DFT results

Compound; Space group; Case; Method; Lattice strain Δd/d0 of the (010) planes [%]
Hf2ZrNbO8; Pmm2; -2.4% isotropic strain within the (010) plane; DFT (LDA); 1.913
LiGaAsCl; I212121; +1% isotropic strain within the (010) plane; DFT-PBE; -0.815